Computed values

DFT-PBEsol gives the (010) surface of Ga4N2PAs (Cm) (7.1 Å film) a γ<sub>surf</sub> of 0.27 J m⁻².